Task: estimate the r²SCAN on r²SCAN+rVV10 geometries result for a free-standing (111) slab of polar orthorhombic (Pca21) HfO2 with 5 cation layers (polar c axis, coverage of 4 HF per 45 Å² on each face) (remark: not checked against measurements; includes the effect of the field from its faces' net charge).
Answer: surface excess energy per unit area relative to the parent crystal and gaseous HF at 0 K, averaged over both sides -0.884 J/m^2, energy with respect to the bulk monoclinic (P21/c) phase and isolated HF at 0 K -186.1 meV per cation and energy of adsorption on the initially bare film, per HF (negative when energetically favoured) -1.672 eV

Task: estimate the LDA on r²SCAN+rVV10 geometries result for a free-standing (111) slab of polar orthorhombic (Pca21) ZrO2 with 5 cation layers (polar c axis, coverage of 2 H2O per 46 Å² on each face) (remark: not checked against measurements; includes the effect of the field from its faces' net charge; it may have no barrier to the lower form; only metastable).
Answer: surface excess energy per unit area relative to the parent crystal and gaseous H2O at 0 K, averaged over both sides 0.361 J/m^2 and energy with respect to the bulk monoclinic (P21/c) phase and isolated H2O at 0 K 143.3 meV per cation

Task: estimate the r²SCAN on r²SCAN+rVV10 geometries result for a free-standing (001) film of 3 cation layers cut from polar orthorhombic (Pca21) Hf0.5Zr0.5O2 (polar axis c, Hf and Zr in alternate planes, 1×2 cell, with 1 × (O²⁻ added on the positive face and O²⁻ taken off on the negative face) per 53 Å² cell, faces named by its polarization as cut) (remark: not checked against measurements; the film left that phase as it relaxed, and what it became depends on the search).
Answer: surface excess energy per unit area relative to the parent crystal, averaged over both sides 1.485 J/m^2, E − E(bulk monoclinic P21/c) 872.6 meV per cation, formation energy per surface charge pair, referenced to the bare film (negative values are favorable) -5.373 eV and vacuum level difference between the polar faces (positive minus negative) 0.44 eV